Compound & Symmetry & System & Method & Remark & Result \\
\hline
double perovskite Sr2AlTaO6 & Fm-3m & - & HSE06 & - & E_onset (α = 10 μm⁻¹) 5.500 eV; reflectivity at 589 nm 11.62 %; refractive index n (λ = 589 nm) 2.035; 589 nm extinction coefficient 0.000; refractive index n (λ = 193 nm) 2.355; 193 nm extinction coefficient 1.664 \\
iron tribromide & #148 & - & rVV10 & not the ground state; doubtful: the gap is so narrow that the bands may be crossed or inverted & calculated Eg 0.11 eV \\
Al2Ru2Ce2C & #12 & uniaxial strain ∥ [100]: -1.5% & PBEsol & - & maximum first-shell Al–neighbour separation r_max 2.722 Å; average transverse strain 0.458 % \\
MnTiSb & #129 & applied [001]–[100] shear of +1.12% & PBEsol & - & calculated Eg 0.00 eV \\